bare, unpassivated (001) surface of the monoclinic polymorph of HfO₂, surface Hf atom (bonded to 4 O, and to F of the adsorbate; 0.8 Å below the adsorbate-free surface's top heavy atom) beside reacted HF (split into F (on Hf) and H (on O)), surface coverage 0.95 nm⁻²; PBEsol ΔSCF on r²SCAN+rVV10 geometries (remark: its lab check passed, but had no case like this; the surface is metastable, as it has a lower form; its calibration, in a metal, may not carry over; other products may be lower; less sure for a transition metal in a compound); Hf 4f7/2 core ionization energy (relative to the vacuum level of the surface with no adsorbate, calibrated using one experimental peak) 21.78 eV